Computed values

| crystal | symmetry | method | remark | ΔE_f [eV/atom] |
|---|---|---|---|---|
| Au2AgInSb | P3m1 | LDA | doubtful: it includes the strain energy of another functional's geometry | -0.01 |
| TiSTe | P2/m | LDA | doubtful: it includes the strain energy of another functional's geometry | -1.07 |
| Nb3MoCo4Si4 | Pm | r2SCAN | - | -0.63 |
| Ba2AgAuAs2 | P-6m2 | HSE06 | doubtful: it includes the strain energy of another functional's geometry | -0.99 |